Simulation summary

unmodified tungsten (110), ordered monolayer of the thiol C6H5F9S (R-SH → RS* + ½ H2, R = 1H,1H,2H,2H-perfluorohexyl), 1-molecule cell, 2.36 molecules/nm² | rev-vdW-DF2 | N<sub>gauche</sub> in the tails 0 per cell | average number of molecule–surface bonds 3 per molecule | avg. bond length, adsorbate S to substrate W 2.43 Å